When a sheet of WReS$_{4}$ is calculated with rSCAN, the D(E) averaged from about 0.2 eV below to about 0.2 eV above E$_{F}$ is 0.526 states/eV per atom.
We ran DFT-PBEsol on monoclinic GeWO$_{5}$ (space group Pm) (cell parameters taken from SnWO$_{5}$) (remark: doubtful) and found that its D(E) averaged from about 0.2 eV below to about 0.2 eV above E$_{F}$ is 0.055 states/eV per atom.
We ran MACE-MPA-0 (machine-learned potential) on Ni2AuPb (space group Fm-3m) and found that its softest optical mode frequency at q = 0 (negative if unstable) is 95.49 1/cm.
When Ta3Si (space group P42/n) (-1.6% uniaxial strain along [001]) is calculated with DFT-r2SCAN, the a-axis length is 10.22 Å, the unit-cell parameter c is 5.109 Å, the density ρ is 14.22 g/cm³, the avg. NN distance r$_{NN}$ is 2.572 Å, the smallest first-neighbour distance of tantalum is 2.562 Å and the longest Ta bond length in the first coordination shell is 3.216 Å. When unstrained Ta3Si (PTi3 type, P42/n) is measured, a = 10.193, c = 5.175 Å and the density is 14.11 g/cm³.
When cubic BaSnN$_{3}$ (space group Pm$\bar{3}$m) is calculated with DFT (LDA), the volume per atom is 15 Å³/atom.
We ran DFT-PBEsol on L10 NiFe (space group P4/mmm) (at 15 GPa) and found that its relative volume change is -6.019 %.
We ran SevenNet-0 (machine-learned potential) on cubic Au$_{2}$MnSn (space group Fm$\bar{3}$m) and found that its elastic stiffness c11 is 86.24 GPa, its elastic stiffness c12 is 101.0 GPa and its elastic stiffness c44 is -3.02 GPa.
We ran rev-vdW-DF2 on trigonal P$_{4}$NI (space group P3m1) and found that its computed VBM–CBM gap is 0.0 eV.